First-principles data

Within r2SCAN, PtCuAu₂ (space group P4mm, #99) is found to have a shear modulus of 36.9 GPa, a Young's modulus of 104 GPa, a Poisson ratio of 0.40, a density of 17.6 g/cm³, a hydrostatic bulk modulus of 179 GPa and a universal anisotropy index of 1.2.

RaHfF6 (space group R-3m) was studied in r2SCAN, where its electrons per atom (filled shells, Hf 5d) equals 1.5, its band centre from the valence band top (filled shells, Hf 5d) equals -2.34 eV, its electrons per atom (filled shells, F 2p) equals 5.6 and its band centre from the valence band top (filled shells, F 2p) equals -1.33 eV.